Computed values

Ba2PtPdGa6 [R-3m], neutral Pd vacancy (VPd), 40-atom host supercell by rev-vdW-DF2 → DOS within ~0.4 eV of E_F 0.357 states/eV per atom
FeMnAl2 [P4/mmm] by r2SCAN-L → DOS within ~0.4 eV of E_F 0.795 states/eV per atom, DOS spin polarization near E_F -46.21 %, maximum local spin moment 2.438 μ_B